Calculated properties

- orthorhombic magnesium indium niobium nitride (Mg<sub>2</sub>InNbN<sub>4</sub>) (#31): r2SCAN meta-GGA largest longitudinal e 1.30 C/m², largest longitudinal d 12.5 pC/N, largest shear d 14.4 pC/N, size of hydrostatic d 2.6 pC/N, largest longitudinal g 96.5 mV m/N, largest thickness coupling k2 7.9 %
- CuMg2GaS4 (I-42m), holes: HSE06 + SOC highest power factor over relaxation time (300 K) 20 ×10¹⁰ W/(m K² s), highest power factor over relaxation time (600 K) 38 ×10¹⁰ W/(m K² s), highest power factor over relaxation time (900 K) 46 ×10¹⁰ W/(m K² s)
- orthorhombic barium copper oxide (BaCuO<sub>2</sub>) (#63), evaluated at temperature T = 600 K: r2SCAN meta-GGA lattice thermal conductivity (a) 1.4 W/(m K), lattice thermal conductivity (b) 1.4 W/(m K), lattice thermal conductivity (c) 2.8 W/(m K)
- orthorhombic magnesium zinc oxide (MgZn<sub>3</sub>O<sub>4</sub>) (#31): r2SCAN meta-GGA spontaneous polarisation 82.9 μC/cm², switching barrier upper bound 40.7 meV/atom, polar well depth upper bound 36.4 meV/atom, ideal switching field upper bound 20.2 MV/cm, non-polar reference's energy above the crystal 36.4 meV/atom